Computed values

HSE run on CdZn7S6Te2 (Cm), Se(Te) (next to 1 Cd and 3 Zn), 1 in 4 finished: theoretical width of the largest electronic gap close to EF = 1.879 eV, theoretical gap between the highest occupied and lowest unoccupied levels = 1.879 eV
GW (G₀W₀@PBEsol) run on Cd2ZnWO6 (P2_1/c), Hg(Zn), 1 in 4 finished: theoretical width of the largest electronic gap close to EF = 2.625 eV, theoretical gap between the highest occupied and lowest unoccupied levels = 2.625 eV
DD-PBE0+SOC run on PbCd5S2Se4 (Cm), neutral Pb(i), 36-atom cell finished: theoretical width of the largest electronic gap close to EF = 1.086 eV, theoretical gap between the highest occupied and lowest unoccupied levels = 1.086 eV
r2SCAN+D3(BJ)-ATM run on InAl7N8 (Cm), neutral V(Al) (site 4 of 5), 32-atom cell finished: theoretical width of the largest electronic gap close to EF = 1.547 eV, theoretical gap between the highest occupied and lowest unoccupied levels = 0.451 eV
HSE run on Mg2PbF6 (P-31m), neutral V(F), 27-atom cell finished: theoretical width of the largest electronic gap close to EF = 4.309 eV, theoretical gap between the highest occupied and lowest unoccupied levels = 1.542 eV, total spin magnetic moment of the cell = 1 Bohr magnetons, highest spin moment of any atom = 0.271 Bohr magnetons
HSE run on antifluorite Mg2C, Se(Mg), 6.25% Se finished: theoretical width of the largest electronic gap close to EF = 0.794 eV, theoretical gap between the highest occupied and lowest unoccupied levels = 0.794 eV
HSE run on ZnTa2O6 (P4_2/mnm), S(O) (site 1 of 2), 8.33% S finished: theoretical width of the largest electronic gap close to EF = 3.537 eV, theoretical gap between the highest occupied and lowest unoccupied levels = 3.537 eV; vs lab value: undoped ZnTa2O6 (Pbcn): band gap = 4.36 eV
DD-RSH-CAM run on clinopyroxene CaZnGe2O6 (C2/c), In(Ge), 1 in 8 (remark: doubtful) finished: theoretical width of the largest electronic gap close to EF = 3.760 eV
r2SCAN+D4 run on wurtzite-stannite MgCu2SiSe4, O(Se) (site 3 of 3), 1 in 16 finished: theoretical width of the largest electronic gap close to EF = 1.234 eV, theoretical gap between the highest occupied and lowest unoccupied levels = 1.234 eV
HSE run on rhombohedral BaBiO3, Zr(Ba), 1 in 8 finished: theoretical width of the largest electronic gap close to EF = 0.675 eV, theoretical gap between the highest occupied and lowest unoccupied levels = 0.000 eV
rVV10 run on W2Se3Te (P1) finished: theoretical width of the largest electronic gap close to EF = 0.857 eV, theoretical gap between the highest occupied and lowest unoccupied levels = 0.857 eV
r2SCAN+D3(BJ)-ATM run on CuHg2BS4 (I-4) finished: theoretical width of the largest electronic gap close to EF = 0.474 eV, theoretical gap between the highest occupied and lowest unoccupied levels = 0.474 eV